Q: What does DFT (r2SCAN) give for L12 MnNi3 (space group Pm-3m)?
A: The spin polarisation of the current, negative for the minority spin is 56 %, the lowest plasma frequency of any direction is 5.90 eV, the highest plasma frequency of any direction is 5.90 eV, the resistivity times mean free path is 9.5 10⁻¹⁶ Ω m², the resistivity times mean free path, along the best axis is 9.5 10⁻¹⁶ Ω m² and the resistivity times mean free path, along the worst axis is 9.5 10⁻¹⁶ Ω m².

Task: estimate the DFT (r2SCAN) result for Ni4 Si1 (space group I4/m, tetragonal).
Answer: spin polarisation of the current, negative for the minority spin 0.00 %, lowest plasma frequency of any direction 4.14 eV, highest plasma frequency of any direction 4.65 eV, resistivity times mean free path 8.2 10⁻¹⁶ Ω m², resistivity times mean free path, along the best axis 7.8 10⁻¹⁶ Ω m² and resistivity times mean free path, along the worst axis 8.8 10⁻¹⁶ Ω m²

Task: estimate the DFT (r2SCAN) result for HfFeAl (space group Cmcm).
Answer: spin polarisation of the current, negative for the minority spin 0.00 %, lowest plasma frequency of any direction 1.76 eV, highest plasma frequency of any direction 2.30 eV, resistivity times mean free path 31.7 10⁻¹⁶ Ω m², resistivity times mean free path, along the best axis 26.0 10⁻¹⁶ Ω m² and resistivity times mean free path, along the worst axis 38.6 10⁻¹⁶ Ω m²

Q: What does DFT (r2SCAN) give for B2 IrAl?
A: The spin polarisation of the current, negative for the minority spin is 0.00 %, the lowest plasma frequency of any direction is 4.38 eV, the highest plasma frequency of any direction is 4.38 eV, the resistivity times mean free path is 23.9 10⁻¹⁶ Ω m², the resistivity times mean free path, along the best axis is 23.9 10⁻¹⁶ Ω m² and the resistivity times mean free path, along the worst axis is 23.9 10⁻¹⁶ Ω m².

Q: What does DFT (r2SCAN) give for Ir2 Re1 (space group Cmcm, orthorhombic)?
A: The spin polarisation of the current, negative for the minority spin is 0.00 %, the lowest plasma frequency of any direction is 3.91 eV, the highest plasma frequency of any direction is 7.49 eV, the resistivity times mean free path is 9.4 10⁻¹⁶ Ω m², the resistivity times mean free path, along the best axis is 6.1 10⁻¹⁶ Ω m² and the resistivity times mean free path, along the worst axis is 22.0 10⁻¹⁶ Ω m².

Q: What does DFT (r2SCAN) give for Ni2 Si1 Ta3 (space group Fd-3m, cubic)?
A: The spin polarisation of the current, negative for the minority spin is 0.00 %, the lowest plasma frequency of any direction is 1.55 eV, the highest plasma frequency of any direction is 1.55 eV, the resistivity times mean free path is 31.1 10⁻¹⁶ Ω m², the resistivity times mean free path, along the best axis is 31.1 10⁻¹⁶ Ω m² and the resistivity times mean free path, along the worst axis is 31.1 10⁻¹⁶ Ω m².

Task: estimate the DFT (r2SCAN) result for Al3 Co4 Ta1 (space group I4/mmm, tetragonal).
Answer: spin polarisation of the current, negative for the minority spin 62 %, lowest plasma frequency of any direction 2.09 eV, highest plasma frequency of any direction 3.84 eV, resistivity times mean free path 21.1 10⁻¹⁶ Ω m², resistivity times mean free path, along the best axis 16.6 10⁻¹⁶ Ω m² and resistivity times mean free path, along the worst axis 47.3 10⁻¹⁶ Ω m²

Q: What does DFT (r2SCAN) give for Al1 Ni1 Ta1 (space group Imma, orthorhombic)?
A: The spin polarisation of the current, negative for the minority spin is 3 %, the lowest plasma frequency of any direction is 3.06 eV, the highest plasma frequency of any direction is 3.32 eV, the resistivity times mean free path is 16.2 10⁻¹⁶ Ω m², the resistivity times mean free path, along the best axis is 14.8 10⁻¹⁶ Ω m² and the resistivity times mean free path, along the worst axis is 18.7 10⁻¹⁶ Ω m².